DFT results

[LDA] Ca3SnSe4 in P4/mmm: theoretical minimum direct energy gap = 0.390 eV
[PBEsol] CsBaSrO6I in R3: mean atomic volume = 18 Å3/atom
[HSE06] Ti3In in Pmmn: theoretical band gap = 0.0 eV
[PET-MAD-S 1.6 (machine-learned potential)] SrBeSi2As4 in I-4: mean atomic volume = 23 Å3/atom